compound & case & theory & remark & result \\
\hline
gas-phase reaction Ti(MeCp)(OEt)3 → Ti(MeCp)(OEt)2 + OEt & - & a collision-limit estimate on CCSD(T)//PBE0-D3(BJ) & not checked against measurements & log10 of an upper bound on the high-pressure rate constant in s⁻¹ at 200 °C -20.6; log10 of an upper bound on the high-pressure rate constant in s⁻¹ at 300 °C -13.3; log10 of an upper bound on the high-pressure rate constant in s⁻¹ at 400 °C -8.2 \\
the gas-phase reaction PCl2(OH) → PCl2 + OH & - & PBE0-D3(BJ) & not checked against measurements & bond strength as the dissociation enthalpy at T = 298 K 391.3 kJ/mol; ΔS_rxn at 298 K and 1 bar 156 J/(mol K) \\
bond-breaking step HCOOH* → COOH* + H* on chlorine-precovered rhodium (111), 6.0 Cl nm⁻² & 1.01 nm² cell & r2SCAN+rVV10//rev-vdW-DF2 & the same calculation in rev-vdW-DF2 missed its lab check on clean surfaces' barriers; the slab's lower magnetic state isn't used & barrier height from the adsorbed reactant to the transition state 0.52 eV; E_a of the reverse step, with the products adsorbed apart as the reference 0.87 eV \\
methylated amorphous SiO2 (a model of SiOCH), with 2.8 Si-CH3 and 1.4 OH per nm² & reaction [C5H9N2]* + RuO4 → [C5H9N2]O2RuO2* at a full inhibitor layer of 1,3-dimethylimidazol-2-ylidene (bound by IMe + H* → C5H9N2*; 0.7 per nm²), 1.45 nm² cell, gas at 10 Pa & transition-state theory on optB88-vdW//r2SCAN+rVV10 & not checked against measurements; a product has no bond to the surface, and might desorb; an unconfirmed saddle; one patch of a glass that a learned potential made; the slab may have a lower form; with estimated vibrations & log10 of the back-reaction rate constant in s⁻¹ at 250 °C 4.5 \\
polar Pca2₁ HfO2 containing Ni on 9.38% of cation sites together with compensating O-site vacancies on 4.69% of O sites & stress-free, one quasi-random Hf29Ni3O61 cell, single domain, axis 1 the long one and 3 along the polarization as counted from fluorite & GGA-PBEsol & not checked against measurements; the gap is narrow, which makes responses unsure & elastic stiffness C44 64 GPa; elastic stiffness C55 71 GPa; elastic stiffness C66 88 GPa \\
α-Al2O3 & O-site P, with the pure elements as reservoirs & r2SCAN with HSE06 band edges & not checked against measurements & formation energy for E_F in the middle of the band gap 11.18 eV; defect charge state q (E_F at midgap) 0.00 e \\
Ir(111) with an adatom & reaction IrCl2(CO)* + CO(g) → IrCl2(CO)2* at the added Ir atom (originally bonded to 3 Ir), 1.59 nm² cell & rev-vdW-DF2//r2SCAN+rVV10 & not checked against measurements; a state may be metastable & ligand uptake energy (negative = exothermic) -1.66 eV \\
Cu (111), bare & Si2Cl6 adsorbed, 0.88 nm² cell & r2SCAN+rVV10 & a lower, reacted state exists & d_min(Cl_molecule–Cu_surface) 3.20 angstrom; net Bader charge on the adsorbed molecule -0.06 e \\